Al2 Co2 Ti1 (space group #139) (+2% (001) biaxial strain, out-of-plane dimension fixed) was studied in GGA-PBE, where its computed band-gap energy equals 0.00 eV.
MgSnAs2 (space group P3m1) was studied in SevenNet-l3i5 (machine-learned potential), where its compression modulus equals 44 GPa.
Within HSE03, Al1 Ga1 In2 O6 (space group #146) (biaxial ε_∥ = +4.5%, (10-10) plane) is found to have a computed band-gap energy of 2.97 eV.
Within GW (G₀W₀@PBE), H2 K1 Li1 O2 (space group #5) is found to have a computed minimum direct band gap of 5.832 eV.